Calculated properties

GGA-PBEsol run on ordered Cd0.75Hg0.25S in No. 8 finished: S-site bond length averaged over the 4 nearest neighbours = 2.528 Å